Calculated properties

An In atom (with a share of the trapped electrons; neighbours O at 2.08, 2.22 and 2.28 Å; nearest metal Zn at 2.75 Å; 3.24 Å from the defect) at interstitial H (charge -1; as a hydroxyl; nearest metals Zn at 2.5 Å, Zn at 2.6 Å, Ga at 2.7 Å, Zn at 2.8 Å and Ga at 3.2 Å) in non-crystalline InGaZnO$_{4}$ formed by cooling at 3 kelvin per picosecond was studied in r2SCAN meta-GGA (remark: not checked against measurements; a learned potential made the glass; metals trap two of the electrons, and in HSE06 such forms are almost never as stable as charge +1; includes a lasting rearrangement of the glass; without the cell's charged background, about 0.2 eV higher per unit of positive charge; with the core hole its sign may differ), where its initial-state In 1s core-level shift (CLS) from the mean In binding energy in the defect-free film equals 0.38 eV and its initial-state In 1s core-level shift (CLS) from the same atom's binding energy in the pristine structure equals 0.37 eV.